DFT results

Formula & Space group & System & Theory & Remark & Result \\
\hline
amorphous Ga-Zn mixed oxide with a molar Ga-to-Zn ratio of 1:1 & - & Ga atom (bonded to 5 O; 3.98 Å from the defect) at an O vacancy (charge 0; the missing O was bonded to 1 Ga and 3 Zn; nearest metals Zn at 1.5 Å, Zn at 1.6 Å, Zn at 1.9 Å, Ga at 1.9 Å and Zn at 3.7 Å) & HSE06 on r2SCAN geometries & such values missed their lab check; a learned potential made the glass & C_Q(⁷¹Ga) 19.1 MHz \\
CoSi & P213 & B20 structure, in tension along [110], other stresses relaxed & r²SCAN & this method missed its lab check & ideal tensile strength σ$_{ideal}$ at the first Cauchy stress maximum 26.5 GPa; ideal strength to Young's modulus ratio 0.078 \\